zinc orthosilicate phase II, O self-interstitial | r2SCAN with HSE06 band edges (remark: further charges may be stable) | N_unpaired (q = +1): 1 | N_unpaired (q = 0): 0.00 | N_unpaired (q = -2): 0.00
CaMn7O12 (Im-3) | r2SCAN+U | theoretical band gap E_g: 0.0 eV
orthorhombic LaPS (100) surface (Pnma, #62), terminated by P over LaS, from the bulk band edges | HSE06 | CBM depth below vacuum: 3.5 eV
AlNbO4 (P2/c), (010) surface, ending in 2 O over Al | r²SCAN | change in distance of the outermost O atoms from the slab midplane on relaxation: 0.01 Å
triclinic Mn2FeWO6 (001) surface (P1, #1), terminated by Mn over 3 O, from the bulk band edges | HSE06 | ionization potential: 6.2 eV
W2CoB2 (Immm), (011) surface, ending in Co over WB | r²SCAN | vacuum work function: 4.5 eV
YAB (YAl3(BO3)4) (R32), B on Al's site, in the growth that favours it most | r2SCAN with HSE06 band edges (remark: further charges may be stable) | defect formation energy of the 0 charge state for E_F at the valence band edge: 2.68 eV | defect formation energy of the -1 charge state for E_F at the valence band edge: 8.99 eV | defect formation energy of the -2 charge state for E_F at the valence band edge: 15.56 eV
orthorhombic Mg3Nb2O8 (Cmce, #64), Li on the Mg site, 8e site at (0.25, 0.13, 0.25), most favorable growth conditions for the defect | r2SCAN with HSE06 band edges (remark: further charges may be stable) | defect formation energy of the +1 charge state for E_F at the valence band edge: 2.27 eV | defect formation energy of the 0 charge state for E_F at the valence band edge: 2.12 eV | defect formation energy of the -1 charge state for E_F at the valence band edge: 3.30 eV
hexagonal gallium mononitride, complex formed by Ca on the Ga site and Sn on the Ga site | HSE06 | association energy (E_F at the VBM, positive means attraction): 0.16 eV | association energy (E_F at midgap, positive means attraction): 0.44 eV | association energy (E_F at the CBM, positive means attraction): 0.44 eV | association energy (neutral pair from neutral constituents, positive means attraction): 3.15 eV
Ga1.25Al0.75O3 (C2/m), random alloy | r²SCAN | average gallium–oxygen nearest-neighbour (NN) separation: 1.93 Å | average aluminum–oxygen nearest-neighbour (NN) separation: 1.87 Å
tetragonal iron distannide (I4/mcm, #140), neutral missing Sn atom, tin chemical potential at its upper limit | r²SCAN | formation energy of the unrelaxed defect: 1.44 eV | Δμ_tot: 0.0 μ_B
4H-carborundum, complex formed by B on the C site and interstitial O | r²SCAN | ε(+/2+) − E_v: -0.19 eV | ε(−/+) − E_v: 1.43 eV
Bi2Te0.333Se2.667 (R-3m, #166), randomly mixed alloy | r2SCAN+rVV10 | average bismuth–tellurium nearest-neighbour (NN) separation: 3.12 Å | average bismuth–selenium nearest-neighbour (NN) separation: 2.97 Å
α-aluminium trifluoride, interstitial Cu, Δμ at the growth limit of lowest defect ΔH_f | r2SCAN with HSE06 band edges | defect formation energy of the +3 charge state for E_F at the valence band edge: -5.41 eV | defect formation energy of the +2 charge state for E_F at the valence band edge: -5.78 eV | defect formation energy of the +1 charge state for E_F at the valence band edge: -2.95 eV | defect formation energy of the 0 charge state for E_F at the valence band edge: 5.97 eV | defect formation energy of the -1 charge state for E_F at the valence band edge: 15.20 eV
β-gallium sesquioxide (C2/m, #12), complex formed by Al on the Ga site and F on the O site | r²SCAN | association energy ((Al_Ga–F_O)• from Al_Ga× + F_O•, positive means attraction): 0.00 eV
monoclinic Cu2CdSnSeS3 (010) surface (Cm, #8), terminated by CuS over CdSnSeS | r²SCAN | directionally averaged tensile surface stress: 0.0 N/m
La3YO6 (R-3), Mg on Y's site, site 3a at 0 0 0 | r2SCAN with HSE06 band edges | full width at half maximum of the emission band at 300 K for electron capture at charge 0: 0.67 eV
rhombohedral NaGdSe2 (10-11) surface (R-3m, #166), terminated by a half layer of Na over Se, from the bulk band edges | HSE06 | CBM depth below vacuum: 2.8 eV
triclinic Y2MoO3(SeO3)3 (P-1, #2), Y antisite on the Mo site, Δμ at the growth limit of lowest defect ΔH_f | r2SCAN with HSE06 band edges (remark: further charges may be stable) | defect formation energy of the +3 charge state for E_F at the valence band edge: 2.77 eV | defect formation energy of the +2 charge state for E_F at the valence band edge: 2.27 eV | defect formation energy of the +1 charge state for E_F at the valence band edge: 4.35 eV | defect formation energy of the 0 charge state for E_F at the valence band edge: 5.81 eV | defect formation energy of the -1 charge state for E_F at the valence band edge: 7.11 eV | defect formation energy of the -3 charge state for E_F at the valence band edge: 12.81 eV
monoclinic C10H8Br4CdN2 (001) surface (P21/c, #14), terminated by H over H | r2SCAN+rVV10 | change in distance of the outermost H atoms from the slab midplane on relaxation: 0.12 Å
tetragonal spinel cupric chromite (001) surface, terminated by a half layer of Cu over Cr2O4, from the bulk band edges | r²SCAN | ionization potential: 4.9 eV
CoMnSe4 (P2/m) | r2SCAN+rVV10 | net magnetisation M of the isolated layer: 2.85 μB per formula unit | layer thickness between outermost atomic planes: 2.89 Å | bulk interlayer spacing: 5.44 Å | shortest interlayer contact: 3.39 Å
cubic Ti3W (Fm-3m, #225), neutral missing Ti atom, Wyckoff 8c, x = 0.25, y = 0.25, z = 0.25, titanium-rich | r²SCAN | formation energy of the unrelaxed defect: 3.24 eV
monoclinic KMo2O2Cl6 (C2/m, #12) | r2SCAN+U+rVV10 | nearest-neighbour bond length d(Mo–O): 1.88 Å | nearest-neighbour bond length d(Mo–Cl): 2.36 Å | nearest-neighbour bond length d(K–Cl): 3.16 Å